1. BiInCu<sub>6</sub> (#25), +3% biaxial strain in the (001) plane: LDA average DOS within approximately ±0.2 eV of the Fermi level 0.268 states/eV per atom, ΔE vs. the undeformed cell 11.79 meV/atom, mean biaxial stress (tension positive) 4.248 GPa
2. Ru<sub>2</sub>WLi (#225): PBE K<sub>0</sub> 225 GPa